DFT results

[r2SCAN shifted to the HSE06 gap] trigonal BiSbTeO₆ in P3̄1c: calculated E_onset − E_g = 0.09 eV, photon energy at which the direct absorption coefficient reaches 10 μm⁻¹ = 3.07 eV, optical absorption coefficient for vertical transitions at a wavelength of 589 nm = 0.00 per μm, ideal solar cell efficiency η (thickness L = 0.5 μm, direct absorption) = 13.3 %
[r2SCAN+U+rVV10 shifted to the HSE06 gap] CsHgVBr6 in C2: calculated E_onset − E_g = 0.19 eV, photon energy at which the direct absorption coefficient reaches 10 μm⁻¹ = 4.39 eV, optical absorption coefficient for vertical transitions at a wavelength of 589 nm = 0.00 per μm, ideal solar cell efficiency η (thickness L = 0.5 μm, direct absorption) = 8.0 %
[r2SCAN shifted to the HSE06 gap] HgBeSe2 in Pna21: calculated E_onset − E_g = 0.07 eV, photon energy at which the direct absorption coefficient reaches 10 μm⁻¹ = 3.03 eV, optical absorption coefficient for vertical transitions at a wavelength of 589 nm = 2.3 per μm, ideal solar cell efficiency η (thickness L = 0.5 μm, direct absorption) = 22.1 %
[r2SCAN shifted to the HSE06 gap] tetragonal SrMg₃SnN₄ in I4₁/a: calculated E_onset − E_g = 0.03 eV, photon energy at which the direct absorption coefficient reaches 10 μm⁻¹ = 3.47 eV, optical absorption coefficient for vertical transitions at a wavelength of 589 nm = 0.00 per μm, ideal solar cell efficiency η (thickness L = 0.5 μm, direct absorption) = 10.4 %
[r2SCAN+rVV10 shifted to the HSE06 gap] monoclinic KRuH₂Br₈ in C2/m: calculated E_onset − E_g = 0.02 eV, photon energy at which the direct absorption coefficient reaches 10 μm⁻¹ = 1.34 eV, optical absorption coefficient for vertical transitions at a wavelength of 589 nm = 25 per μm, ideal solar cell efficiency η (thickness L = 0.5 μm, direct absorption) = 25.1 %
[r2SCAN+rVV10 shifted to the HSE06 gap] triclinic zirconium(II) chloride in P1̄: calculated E_onset − E_g = 0.05 eV, photon energy at which the direct absorption coefficient reaches 10 μm⁻¹ = 1.10 eV, optical absorption coefficient for vertical transitions at a wavelength of 589 nm = 3.4 per μm, ideal solar cell efficiency η (thickness L = 0.5 μm, direct absorption) = 29.5 %
[r2SCAN shifted to the HSE06 gap] rhombohedral Li₂PaIrO₆ in R3̄: calculated E_onset − E_g = 0.06 eV, photon energy at which the direct absorption coefficient reaches 10 μm⁻¹ = 1.47 eV, ideal solar cell efficiency η (thickness L = 0.5 μm, direct absorption) = 29.4 %
[r2SCAN+rVV10 shifted to the HSE06 gap] trigonal SnSb₄Se₇ in P3̄m1: calculated E_onset − E_g = 0.33 eV, photon energy at which the direct absorption coefficient reaches 10 μm⁻¹ = 1.16 eV, optical absorption coefficient for vertical transitions at a wavelength of 589 nm = 77 per μm, ideal solar cell efficiency η (thickness L = 0.5 μm, direct absorption) = 5.1 %